A (111)-oriented surface of CCl2F2 (space group Fdd2, no. 43) was studied in r2SCAN+rVV10, where its E_surf equals 0.09 J/m2.
Within Boltzmann equation in the hybrid HSE06, with Al's mass set to 52, Mg2Al3CrS8 (space group R-3m) (temperature: 300, mass of: Al, mass: 52.0) (remark: without scattering by spins) is found to have a κL along b at 300 K (BTE, HSE06, one element's mass modified) of 10.26 W m-1 K-1 and a c-axis κL at 300 K (HSE06, phonon BTE, one element's mass modified) of 11.53 W m-1 K-1.
ZnRh4Si2 (space group P4/mmm, no. 123) was studied in r2SCAN, where its volumetric mass density equals 9.37 g/cm3, its ΔE vs. competing phases equals 9 meV per atom, its cohesive energy of the solid equals 5.41 eV per atom and its Fermi-level density of states equals 0.31 per eV per atom.
Within r2SCAN, RhCd2Pb (space group Fm-3m) is found to have a volumetric mass density of 10.81 g/cm3, a ΔE vs. competing phases of 336 meV per atom, a cohesive energy of the solid of 2.42 eV per atom and a Fermi-level density of states of 0.35 per eV per atom.
Within r2SCAN, a (010)-oriented surface of HfSb (space group Cmcm, no. 63) is found to have a vacuum work function of 4.53 eV.
MgTiN2 (space group I41/amd) was studied in HSE06, where its net magnetization equals 0.00 μB/atom.
Within r2SCAN+rVV10, the (10-2) surface of SmBi3S6 (space group P21/m) is found to have an E_surf of 0.47 J/m2.
RuMgLaBaO6 (space group Pc, no. 7) was studied in r2SCAN, where its ΔEf equals -2.65 eV per atom.
Within r2SCAN, a (10-1)-oriented surface of Sc6SiSe5 (space group C2/m, no. 12) is found to have a vacuum work function of 3.12 eV.
CuScSe2 (space group R3m) was studied in r2SCAN, where its elastic shear modulus equals 29 GPa and its E equals 78 GPa.
Zn2GeTe4 (space group I-42m) was studied in r2SCAN, where its BTE-calculated LTC along the a axis at 300 K using r2SCAN equals 3.96 W m-1 K-1, its r2SCAN lattice thermal conductivity κL in the b direction at 300 K from the phonon Boltzmann equation equals 3.96 W m-1 K-1, its phonon thermal conductivity along the c axis at 300 K from r2SCAN Boltzmann transport calculations equals 5.64 W m-1 K-1, its phonon mean free path at 50% cumulative lattice thermal conductivity at 300 K (BTE, r2SCAN) equals 91.8 nm, its direction-averaged phonon thermal conductivity of the isotopically pure crystal at 300 K from the Boltzmann transport equation with r2SCAN equals 4.61 W m-1 K-1 and its 4ph scattering rate Γ_4ph normalised by the total rate for heat-carrying modes at 300 K (BTE with r2SCAN force constants) equals 9.1 %.
SnSrBr4 (space group C2/m, no. 12) was studied in AMSET without the carriers' screening of phonons (r2SCAN's bands fitted to HSE06's, with spin-orbit coupling), where its n-type Seebeck coefficient S (10¹⁹ cm⁻³, 900 K, AMSET) equals -480 uV/K, its intrinsic electron–polar-phonon scattering rate at 900 K equals 1760.8 per ps, its ratio of POP to total scattering rate for electrons in the pristine crystal at T = 900 K equals 88 % and its electrical conductivity at an electron concentration of 10¹⁹ cm⁻³ and 900 K (AMSET) equals 2 S/cm.
Bi2Pb2O2S3 (space group C2/m, no. 12) (temperature: 900, bands: hse06, carriers: electrons, doping: 19) was studied in phonons at Γ and the response to a field (r2SCAN+rVV10), where its static dielectric constant εs (AMSET input) equals 54.6 and its effective polar optical phonon energy ħω_po equals 33 meV.
Within r2SCAN, with independent particles, Ni5Mn (space group Cmmm, no. 65) is found to have an extinction coefficient κ of the film at a wavelength of 193 nm of 1.87, a film RI at 193 nm of 0.99 and an absorber thickness for OD = 3 at λ = 193 nm of 61 nm.
Within r2SCAN, a (210)-oriented surface of B2 ZnMn (space group Pm-3m, no. 221) is found to have an E_surf of 1.61 J/m2.
Hf3Tc2In (space group P4/mmm) was studied in the bands' velocities (r2SCAN, with PBEsol's spin-orbit correction), where its plasma frequency (r2SCAN, with any SOC correction) equals 3.68 eV.